Compound  Symmetry  System  Method  DOS within ~0.4 eV of E_F [states/eV per atom]  Spin polarisation near the Fermi level [%]  Total magnetization of the cell [μB]  Largest atomic spin magnetic moment [μB]
Hf2MnPd9  #123  neutral antisite manganese on the hafnium sublattice (Mn_Hf), supercell of 24 atoms  MS-B86bl  0.688  5.53  13.54  4.160